Task: estimate the r2SCAN+rVV10 result for Pd adatom on a free-standing 1H-MoS2 monolayer with a V_S2 column vacancy (top and bottom S of the same column missing) (activated state for permeation through the membrane).
Answer: distance from the sheet's mid-plane 0.31 Å, Bader charge of Pd -0.63 e, Hirshfeld moment of Pd 0.00 μB, net spin moment 0 μB, shortest Pd-Mo distance 2.28 Å and deformation energy of the sheet 3.99 eV

Task: estimate the r2SCAN+rVV10 result for single Cu atom on unsupported 1H-phase MoS2 monolayer with one Mo atom removed (at its most stable site).
Answer: distance from the sheet's mid-plane 0.00 Å, Bader charge of Cu 0.72 e, Hirshfeld moment of Cu 0.64 μB, net spin moment 5 μB and shortest Cu-S distance 2.40 Å